Simulation summary

HSE predicts that ordered Zr0.25Ti0.75SiO4 [#5] (remark: doubtful: it includes the strain energy of another functional's geometry) has a mixing enthalpy with respect to I41/a ZrSiO4 and I41/a TiSiO4 of 14.16 meV per atom. HSE gives a neutral vacant Se site (next to 2 Cd and 2 Zn) in ordered Mg0.25Cd0.25Zn0.5Se [#25] (32-atom supercell) a mean radial shift ⟨Δr⟩ of the defect's first neighbours (negative if inward) of -0.136 angstrom and a displacement d_max of the most displaced host atom of 0.697 angstrom. HSE gives Sr2GeS4 [#11] a theoretical widest band gap in the vicinity of the Fermi level of 3.311 eV and a theoretical electronic gap between occupied and empty levels of 3.311 eV. GGA-PBEsol predicts that a two-dimensional structure of VTeSe4 has an electron affinity χ of 4.81 eV. HSE predicts that a neutral vacant Te site (site 6 of 7) in ordered GeSb2Se0.5Te3.5 [#6] (28-atom supercell, referenced to the pure elements) (remark: doubtful: it includes the strain energy of another functional's geometry) has an E_form of 1.48 eV. r²SCAN predicts that SrMnZrN3 [#11] has a magnetic moment of 0.43 μ_B/atom. r²SCAN gives RbNa2SbO4 [#121] an electron effective mass of 0.46 mₑ. WC predicts that a Ta4Rh5In(110) slab [#123] (4.1-Å-thick slab) (remark: doubtful: it includes the strain energy of another functional's geometry) has an E_surf of 2.50 J m-2. vdW-DF3-opt1 predicts that a neutral vacant Ba site (next to 7 Ba and 1 Sr) in Ba8Sr2Ca [#2] (33-atom supercell) has a DOS within ~0.4 eV of E_F of 1.581 states/eV per atom. GGA-PBEsol gives a (110) film of CrZn4 (about 13 Å thick ({210} on the underlying cubic axes), with Cd for the outermost Zn) a DOS within ~0.2 eV of E_F of 0.403 states/eV per atom and a spin polarisation near the Fermi level of -9.16 %. r²SCAN gives Hf substituting for Lu in Lu3Au3Sb4 [#220] (sublattice concentration 1/12) (remark: doubtful) a substitutional energy of 2.05 eV. HSE gives a neutral vacant W site (site 2 of 8) in ordered Ta0.75Nb0.25W2 [#156] (36-atom supercell, referenced to the pure elements) (remark: doubtful: it includes the strain energy of another functional's geometry) an E_form of 5.32 eV.